Simulation summary

Formula & Space group & Theory & Result \\
\hline
YPS$_{4}$ & I4$_{1}$/acd, no. 142 & r²SCAN & effective hole mass parallel to the ab plane 2.2 m_0; effective mass of holes in the c direction 1.1 m_0 \\
C$_{10}$H$_{10}$ClNO & P2$_{1}$, no. 4 & r2SCAN+rVV10 & effective mass of holes in the c direction 1.5 m_0; hole effective mass perpendicular to the bc plane 3.8 m_0; m*$_{h}$,b 20 m_0 \\
Ho$_{4}$Zr$_{3}$O$_{12}$ & P$\bar{1}$, no. 2 & r²SCAN & hole effective mass at 14 degrees from the crystallographic a direction 1.9 m_0; hole effective mass at 13° from the c* axis 4.2 m_0; hole effective mass m$_{h}$* at 13° from [010] 6.9 m_0 \\
CsBa$_{2}$Al$_{2}$F$_{11}$ & I4/mmm, no. 139 & r²SCAN & effective hole mass parallel to the ab plane 4.9 m_0; effective mass of holes in the c direction 3.9 m_0 \\
AgCuMgF6 & P-31c & r²SCAN & effective hole mass parallel to the ab plane 3.9 m_0; effective mass of holes in the c direction 2.6 m_0 \\
SrAl$_{2}$O$_{4}$ & Ama2, no. 40 & r²SCAN & m*$_{h}$,b 2.3 m_0; hole effective mass along the a axis 2.4 m_0; effective mass of holes in the c direction 10 m_0 \\
Mg$_{2}$InMoO$_{6}$ & P1, no. 1 & r2SCAN+U & effective hole mass at 12 degrees from the direction perpendicular to the a–c plane 5.0 m_0; hole effective mass along a direction 26° from [11$\bar{1}$] 16 m_0; hole mass 7° off the c-axis 20 m_0 \\
BaMg2O3 & Immm & r²SCAN & m*$_{h}$,b 0.63 m_0; hole effective mass along the a axis 1.6 m_0; effective mass of holes in the c direction 2.7 m_0 \\
C$_{5}$H$_{8}$O$_{3}$S$_{2}$ & P2$_{1}$/c, no. 14 & r2SCAN+rVV10 & hole effective mass along a direction 25° from [101] 1.4 m_0; hole effective mass along a direction 22° from [10$\bar{1}$] 21 m_0 \\
Tl3Pb2NbS6 & C2/m & r2SCAN+rVV10 & hole effective mass along a direction 12° from [101] 0.20 m_0; m*$_{h}$,b 0.44 m_0; hole effective mass along a direction 15° from [10$\bar{1}$] 0.49 m_0 \\
ordered K$_{2}$AuSb$_{0.5}$P$_{0.5}$ & Amm2, no. 38 & r2SCAN+rVV10 & hole effective mass along the a axis 1.6 m_0; effective mass of holes in the c direction 1.6 m_0; m*$_{h}$,b 3.7 m_0 \\
Pb$_{10}$O$_{4}$(BO$_{3}$)$_{3}$I$_{3}$ & Cc, no. 9 & r²SCAN & m*$_{h}$,b 3.6 m_0; hole effective mass along the a axis 8.0 m_0; effective mass of holes along c* 47 m_0 \\
SrZnSbI & R$\bar{3}$m, no. 166 & r2SCAN+rVV10 & effective hole mass parallel to the ab plane 0.41 m_0 \\
RbSrRuO3 & C2/m & r²SCAN & effective mass of holes in the c direction 0.42 m_0; m*$_{h}$,b 6.1 m_0 \\
Sb$_{2}$CNH$_{3}$F$_{14}$ & P2$_{1}$/m, no. 11 & r2SCAN+rVV10 & hole effective mass along the a axis 21 m_0; m*$_{h}$,b 31 m_0 \\
AcSiS$_{3}$ & P2$_{1}$/c, no. 14 & r2SCAN+rVV10 & hole effective mass at 2° from the normal to the bc plane 1.2 m_0; hole mass 2° off the c-axis 1.6 m_0; m*$_{h}$,b 2.2 m_0 \\